mBJ run on CSe2 in Pa-3, cubic, at p = 3 GPa finished: calculated electronic band gap = 2.24 eV
PBEsol run on Fe2Pt7 in P-31m, trigonal, +1.5% strain along [0001], no Poisson relaxation finished: calculated electronic band gap = 0.00 eV